Calculated properties

Task: estimate the RPBE + transition-state theory with a kT/h prefactor result for a vacant O site near the interface between SiO$_{2}$ and relaxed Si$_{0.5}$Ge$_{0.5}$(001) (0.1 Å into the Si0.5Ge0.5 from interface 1, total charge 0, reaction: Si-Si + H2 → Si-H + H-Si) (remark: one path at one site in one model; the reactants have a lower arrangement; not checked against measurements).
Answer: log₁₀ of the forward reaction rate (s⁻¹) including zero-point energy at 125 °C -4.6 and log₁₀ of the forward reaction rate (s⁻¹) including zero-point energy at 400 °C 2.8

Task: estimate the HISS + transition-state theory with a kT/h prefactor result for a threefold-coordinated Si atom with one dangling bond and three Si neighbours, near the interface between HfO$_{2}$ and Si(001) (0.6 Å into the Si from interface 1, the upper (001) face of Si against HfO2, total charge 0, reaction: Si-H + H′2 → Si-H′ + HH′) (remark: one path at one site in one model; an end point may not be fully relaxed; more than one step, with one saddle converged; the same calculation in HSE06 missed its lab check).
Answer: log₁₀ of the forward reaction rate (s⁻¹) including zero-point energy at 125 °C -16.7, log₁₀ of the forward reaction rate (s⁻¹) including zero-point energy at 400 °C -4.4, log10 of the ZPE-corrected reverse rate constant in s⁻¹ at 125 °C -15.9 and log10 of the ZPE-corrected reverse rate constant in s⁻¹ at 400 °C -3.9

Q: What does r2SCAN + transition-state theory with a kT/h prefactor give for a Si dangling bond (backed by three Si, a centre of the Pb family) near the interface of HfO2/SiO2 on Si(110) (0.6 Å into the Si from interface 4, the lower (110) face of Si against SiO2, total charge 0, reaction: Si• + H2 → Si-H + H) (remark: one path at one site in one model; the released atom ends up bonded, not free; the same calculation in HSE06 missed its lab check)?
A: The log₁₀ of the forward reaction rate (s⁻¹) including zero-point energy at 125 °C is 3.1, the log₁₀ of the forward reaction rate (s⁻¹) including zero-point energy at 400 °C is 7.3, the log10 of the ZPE-corrected reverse rate constant in s⁻¹ at 125 °C is 4.3 and the log10 of the ZPE-corrected reverse rate constant in s⁻¹ at 400 °C is 8.0.

Q: What does RPBE + transition-state theory with a kT/h prefactor give for an interfacial Si dangling bond (C₃ back-bonds) at nitrided SiO$_{2}$ on polar 4H-SiC (0.7 Å into the 4H-SiC from interface 1, the Si face, (0001), of 4H-SiC against nitrided SiO2, total charge 0, reaction: Si-H + NH3 → Si-NH2 + H2) (remark: one path at one site in one model; an end point may not be fully relaxed; not checked against measurements)?
A: The log₁₀ of the forward reaction rate (s⁻¹) including zero-point energy at 125 °C is 8.5 and the log₁₀ of the forward reaction rate (s⁻¹) including zero-point energy at 400 °C is 10.5.

Task: estimate the RPBE + transition-state theory with a kT/h prefactor result for a regular Si-N bond near the interface of nitrided SiO2 on Si0.75Ge0.25(110) strained to Si (0.2 Å into the amorphous SiO2 from interface 1, total charge 0, reaction: Si-N + H2 → Si-H + H-N) (remark: one path at one site in one model; may include a change elsewhere in the stack; not checked against measurements).
Answer: log₁₀ of the forward reaction rate (s⁻¹) including zero-point energy at 125 °C 0.7, log₁₀ of the forward reaction rate (s⁻¹) including zero-point energy at 400 °C 5.9, log10 of the ZPE-corrected reverse rate constant in s⁻¹ at 125 °C -7.8 and log10 of the ZPE-corrected reverse rate constant in s⁻¹ at 400 °C 0.9

Q: What does r2SCAN+rVV10 + transition-state theory with a kT/h prefactor give for regular Si–O bond, near-interface, SiO$_{2}$ on GaN(1$\bar{1}$00) (1.3 Å into the amorphous SiO2 from interface 1, total charge 0, reaction: among the atoms of Si-O + a free H atom, a step that forms O-H) (remark: one path at one site in one model; a more direct path may be much lower; not checked against measurements)?
A: The log₁₀ of the forward reaction rate (s⁻¹) including zero-point energy at 125 °C is 1.3 and the log₁₀ of the forward reaction rate (s⁻¹) including zero-point energy at 400 °C is 6.3.

Q: What does r2SCAN + transition-state theory with a kT/h prefactor give for a Si•(O₂Si) dangling bond near the Si(001)/SiO$_{2}$ boundary in interface model 2 (0.9 Å into the amorphous SiO2 from interface 1, total charge 0, reaction: Si-H + H2S → Si-SH + H2) (remark: one path at one site in one model; not checked against measurements)?
A: The log₁₀ of the forward reaction rate (s⁻¹) including zero-point energy at 125 °C is -6.8, the log₁₀ of the forward reaction rate (s⁻¹) including zero-point energy at 400 °C is 1.5, the log10 of the ZPE-corrected reverse rate constant in s⁻¹ at 125 °C is -2.6 and the log10 of the ZPE-corrected reverse rate constant in s⁻¹ at 400 °C is 4.0.

Q: What does HSE06 + transition-state theory with a kT/h prefactor give for a Ga dangling bond back-bonded to three As atoms near the Al$_{2}$O$_{3}$/In$_{0.5}$Ga$_{0.5}$As(110) interface (1.2 Å into the In0.5Ga0.5As from interface 1, the upper (110) face of In0.5Ga0.5As against Al2O3, total charge 0, reaction: Ga• + H2O → Ga-OH + H) (remark: one path at one site in one model; the released atom ends up bonded, not free; a carrier stays in the bands, so the reacting atoms have another charge; not checked against measurements)?
A: The log₁₀ of the forward reaction rate (s⁻¹) including zero-point energy at 125 °C is 11.0, the log₁₀ of the forward reaction rate (s⁻¹) including zero-point energy at 400 °C is 12.0, the log10 of the ZPE-corrected reverse rate constant in s⁻¹ at 125 °C is -0.1 and the log10 of the ZPE-corrected reverse rate constant in s⁻¹ at 400 °C is 5.5.

Task: estimate the r2SCAN + transition-state theory with a kT/h prefactor result for a Si dangling bond with back-bonds to two Si and one Ge near the interface between the HfO$_{2}$/SiO$_{2}$ bilayer and Si$_{0.75}$Ge$_{0.25}$(001) pseudomorphic to Si (0.4 Å into the Si0.75Ge0.25 from interface 1, the upper (001) face of Si0.75Ge0.25 against SiO2, total charge 0, reaction: Si• + NH3 → Si-NH2 + H) (remark: one path at one site in one model; the bonds that change differ from those named; the released atom ends up bonded, not free; not checked against measurements).
Answer: log₁₀ of the forward reaction rate (s⁻¹) including zero-point energy at 125 °C -1.7 and log₁₀ of the forward reaction rate (s⁻¹) including zero-point energy at 400 °C 4.5

Q: What does HISS + transition-state theory with a kT/h prefactor give for a threefold As with two Ga and one As neighbour, carrying a dangling bond, near the interface of Al$_{2}$O$_{3}$ on As-terminated GaAs(001) (1.6 Å into the GaAs from interface 2, the lower As-terminated (001) face of GaAs against Al2O3, total charge +1, reaction: As-H + H on an anion → bare As + H2) (remark: one path at one site in one model; the bonds that change differ from those named; an end point may not be fully relaxed; more than one step, with one saddle converged; not checked against measurements)?
A: The log₁₀ of the forward reaction rate (s⁻¹) including zero-point energy at 125 °C is 2.2 and the log₁₀ of the forward reaction rate (s⁻¹) including zero-point energy at 400 °C is 6.8.

Q: What does r2SCAN + transition-state theory with a kT/h prefactor give for an N dangling bond (backed by two Si) near the interface of Si3N4 on Si(001) (1.6 Å into the amorphous Si3N4 from interface 1, total charge +1, reaction: N-H → bare N + H in a nearby bond) (remark: one path at one site in one model; the bonds that change differ from those named; a carrier stays in the bands, so the reacting atoms have another charge; not checked against measurements)?
A: The log₁₀ of the forward reaction rate (s⁻¹) including zero-point energy at 125 °C is -13.7 and the log₁₀ of the forward reaction rate (s⁻¹) including zero-point energy at 400 °C is -2.6.